First-principles data

compound  symmetry  case  theory  remark  result
R-phase BFO  -  uniaxially strained by +3% along [0001], zero transverse strain  DFT-PBEsol  not the ground state  calculated bandgap energy 0.00 eV
ReMoS4  P-3m1  -  rVV10  doubtful: it includes the strain energy of another functional's geometry  formation energy per atom -0.63 eV per atom
Nb2CrN3  P-6m2  on the lattice of Nb2MoN3  DFT-PBEsol  -  net spin moment 0.22 μB/atom
Co3Rh  R-3m  -  DFT-PBE  -  lattice parameter a 2.585 Å; lattice parameter c 24.78 Å; volumetric mass density 9.715 g cm⁻³; mean NN distance 2.501 Å